Within r²SCAN+rVV10 with HSE06 band edges, substitutional Al on the Mg site (Al_Mg) in AgMg2InSe4 [I-42m, tetragonal] (at the chemical potential limit most favorable to the defect) is found to have a defect formation energy with EF halfway between the VBM and CBM of 0.07 eV.

Within r²SCAN with HSE06 band edges, substitutional Ce on the Cd site (Ce_Cd) in Cd2Si2AsP3 [C2, monoclinic] is found to have a transition level ε(+/0) measured from the VBM of 1.89 eV and a transition level ε(+/0) measured down from the CBM of 0.02 eV.

Antisite Ga on the Sr sublattice (Ga_Sr) in Sr2GaSiP [P21/m, monoclinic] (2e site (0.18, 0.25, 0.4)) was studied in HSE06, where its transition level ε(+/0) measured from the VBM equals 0.43 eV and its transition level ε(+/0) measured down from the CBM equals 0.01 eV.

Within r2SCAN, the Ga_Ni + Ni_Ga antisite pair in Heusler Ni2TiGa (charge: 0) is found to have an energy cost of swapping two nearby atoms of 1.61 eV.